Simulation summary

Formula & Space group & System & Theory & Remark & Result \\
\hline
the reaction SiFCH3* → SiCH3* + F* on Si-terminated C49-TiSi2(021) (axes a < c < b) & - & - & RPBE//rev-vdW-DF2 & - & ETS − EIS, with the adsorbed reactant as initial state 0.63 eV \\
ordered Hf0.5Zr0.5O2 & Pc & Mn_Hf, polar orthorhombic phase, Hf and Zr in alternate (001) planes, charge -1, spin 2, about C1 symmetry, nucleus: O with 1 Mn at 1.97 Å, 1 Hf at 2.07 Å and 1 Zr at 2.20 Å, 1.97 Å from the atom with the most spin & PBEsol on HSE06 geometries & the sign means little, as η is near 1 & nuclear quadrupole coupling constant of ¹⁷O -3.11 MHz \\